Computed values

Within hybrid DFT (HSE06), triclinic SnGe2C3Si2 (space group P1) is found to have a heat of formation of 0.40 eV per atom. triclinic C9H11NO3 (space group P1) was studied in GW (G0W0@r2SCAN), where its calculated min. direct gap equals 6.077 eV. trigonal W2Sn3S3Se7 (space group P3m1) was studied in rev-vdW-DF2, where its DOS within ~0.4 eV of E_F equals 0.330 states/eV per atom. tetragonal PdN2F14 (space group I4/m) (under biaxial strain of +1.5% in the (001) plane) was studied in PET-OMAD-S+D3(BJ) (machine-learned potential), where its volume equals 13.4 Å3/atom. CuPt-ordered Ga2PAs (under 2 GPa pressure) was studied in GFN1-xTB (tight binding), where its lowest optical phonon frequency at Γ (imaginary shown as negative) equals 55.78 cm^-1. Within vdW-DF-C09, Lu8AsPS4 (space group Amm2) is found to have a DOS within ~0.4 eV of E_F of 0.510 states/eV per atom. Within MEAM (force field), CrMn2Co (space group Fm-3m) (+2.4% biaxial strain in the (110) plane, other dimensions held) is found to have a strain energy per atom of 14.98 meV atom⁻¹ and a mean biaxial stress (tension positive) of 7.941 GPa. Mg2Hg6S5Se3 (space group P3m1) (+1.2% biaxial strain in the (11-20) plane) was studied in hybrid DFT (HSE06), where its calculated bandgap equals 0.33 eV. Within r2SCAN+rVV10, rhombohedral RaPtCl6 (space group R-3m) is found to have a heat of formation of -1.54 eV per atom. rhombohedral Ag3VSSe3 (space group R3m) was studied in DFT (PBEsol), where its elastic-constant Debye temperature T_D equals 162.4 K. Within DFT (r2SCAN), ZrPtGe2 (space group P4/nmm) (at 8 GPa) is found to have a volumetric strain of -5.070 %. Within DFT (PBEsol), rhombohedral PdAu2Zn2 (space group R-3m) is found to have a volume of 15.1 Å3/atom. Within r2SCAN+rVV10, TaNbZn6 (space group P4/mmm) is found to have a volume of 14.6 Å3/atom. Within MN12-L, tetragonal Rh6CoNiAl8 (space group I4/mmm) (under biaxial strain of +3% in the (001) plane) is found to have a DOS within ~0.4 eV of E_F of 0.356 states/eV per atom. Within DFT (LDA), monoclinic NiGa2S4 (space group C2/m) is found to have a net magnetic moment μ of 0.00 Bohr magnetons per atom. tetragonal BaMnP (space group P4/nmm) was studied in MS2, where its net magnetic moment μ equals 0.55 Bohr magnetons per atom. Within DFT (r2SCAN), monoclinic GdNbO4 (under biaxial strain of +2% in the (001) plane) is found to have a volume of 12.9 Å3/atom. Within mBEEF, Sr3MoO6 (space group C2/m) (at 10 GPa) is found to have an energy at which optical absorption first reaches 10 per micrometre of 3.398 eV, an optical reflectance for 589 nm light of 15.42 %, a real part of the complex refractive index at 589 nm of 2.293, a k at 589 nm of 0.000, a real part of the complex refractive index at 193 nm of 1.697 and a k at 193 nm of 0.041. tetragonal Rb2CaBr2I2 (space group I4/mmm) was studied in DFT (r2SCAN), where its incompressibility equals 15 GPa. triclinic C4H6N4O3S2 (space group P-1) was studied in r2SCAN+D3(BJ), where its longest O–neighbour distance in the first coordination sphere equals 1.436 Å. rhombohedral Ta5W3 (space group R32) (+2% strain applied along the [0001] axis) was studied in hybrid DFT (HSE06), where its calculated bandgap equals 0.00 eV. Within DFT (PBEsol), trigonal CoCu2 (space group P-3m1) is found to have a volume of 11.0 Å3/atom. Within PET-OMat-S (machine-learned potential), hexagonal Ni2SnSb (space group P-6m2) ((11-20) in-plane biaxial strain of +2.25%, no out-of-plane cell relaxation) is found to have a strain energy per atom of 12.36 meV atom⁻¹ and a mean biaxial stress (tension positive) of 4.762 GPa. tetragonal VCo6Ge (space group P4/mmm) (under biaxial strain of -0.5% in the (001) plane) was studied in DFT (r2SCAN) (remark: doubtful), where its net magnetic moment μ equals 0.81 Bohr magnetons per atom.